Computed values

At the HSE06 on r²SCAN geometries level, an O atom (bonded to 2 In and 1 Ga; 3.80 Å from the defect) at interstitial H (charge +1; as a hydroxyl; nearest metals Ga at 2.3 Å, Ga at 2.4 Å, Zn at 2.5 Å, Zn at 2.6 Å and Ga at 3.1 Å) in amorphous In-Ga-Zn oxide (In:Ga:Zn = 1:4:1) (remark: such values missed their lab check; a learned potential made the glass) shows a C_Q (e²qQ/h) of ¹⁷O of 5.76 MHz.
At the r²SCAN level, an O atom (bonded to 4 In; 3.55 Å from the defect) at an O vacancy (charge +2; the missing O was bonded to 2 In and 1 Ga; nearest metals Ga at 1.9 Å, In at 2.5 Å, In at 2.8 Å, In at 3.2 Å and In at 3.6 Å) in amorphous In-Ga mixed oxide with a molar In-to-Ga ratio of 2:1 (remark: such values missed their lab check; a learned potential made the glass; includes a lasting rearrangement of the glass) shows a C_Q (e²qQ/h) of ¹⁷O of -2.00 MHz and a quadrupolar asymmetry of 0.73.
At the r²SCAN level, an O atom (bonded to 2 Ga and 1 Zn; 3.25 Å from the defect) at an O vacancy (charge 0; the missing O was bonded to 1 Ga and 2 Zn; nearest metals Ga at 1.4 Å, Zn at 1.5 Å, Zn at 1.8 Å, Ga at 3.3 Å and Ga at 3.4 Å) in amorphous Ga-Zn mixed oxide with a molar Ga-to-Zn ratio of 1:1 (remark: such values missed their lab check; a learned potential made the glass; the sign means little, as η is near 1) shows a C_Q (e²qQ/h) of ¹⁷O of 3.51 MHz and a quadrupolar asymmetry of 0.98.
According to LAK on r²SCAN geometries, an O atom (bonded to 2 In and 1 Ga; 3.85 Å from the defect) at an O vacancy (charge 0; the missing O was bonded to 2 In and 2 Ga; nearest metals Ga at 1.0 Å, Ga at 2.2 Å, In at 2.2 Å, In at 2.8 Å and Ga at 3.2 Å) in amorphous In-Ga mixed oxide with a molar In-to-Ga ratio of 1:5 (remark: such values missed their lab check; a learned potential made the glass) has a C_Q (e²qQ/h) of ¹⁷O of 3.85 MHz.
According to HSE06 on r²SCAN geometries, an O atom (bonded to 2 In, 1 Ga and 1 Zn; 3.15 Å from the defect) at an O vacancy holding one H (charge +1; as H on metal; the missing O was bonded to 2 In and 1 Ga; nearest metals Ga at 1.8 Å, In at 2.2 Å, In at 2.3 Å, In at 3.6 Å and Ga at 3.7 Å) in amorphous InGaZnO_x (In/Ga/Zn molar ratio 3/2/1) (remark: such values missed their lab check; a learned potential made the glass) has a C_Q (e²qQ/h) of ¹⁷O of 3.35 MHz.
At the HSE06 on r²SCAN geometries level, an O atom (bonded to 3 Ga and 1 Zn at 1.88 to 2.35 Å) in amorphous Ga-Zn mixed oxide with a molar Ga-to-Zn ratio of 5:1 (pristine structure from quench run 7) (remark: such values missed their lab check; a learned potential made the glass) shows a C_Q (e²qQ/h) of ¹⁷O of 4.35 MHz.
At the r²SCAN level, an O atom (bonded to 1 In and 2 Ga at 1.86 to 2.08 Å) in amorphous In-Ga oxide (In:Ga = 1:2) (defect-free, quenched sample 4) (remark: such values missed their lab check; a learned potential made the glass) shows a C_Q (e²qQ/h) of ¹⁷O of 4.16 MHz and a quadrupolar asymmetry of 0.23.
At the HSE06 on r²SCAN geometries level, an O atom (bonded to 2 In, 1 Ga and 1 Zn; to 1 In, 1 Ga and 1 Zn without the defect; 2.86 Å from the defect) at interstitial H (charge -1; as a hydroxyl; nearest metals Zn at 2.3 Å, Zn at 2.4 Å, Zn at 2.6 Å, Ga at 2.8 Å and Ga at 3.5 Å) in amorphous InGaZnO_x (In/Ga/Zn molar ratio 1/2/1) (remark: such values missed their lab check; a learned potential made the glass; metals trap two of the electrons, and in HSE06 such forms are almost never as stable as charge +1; includes a lasting rearrangement of the glass) shows a C_Q (e²qQ/h) of ¹⁷O of 3.50 MHz.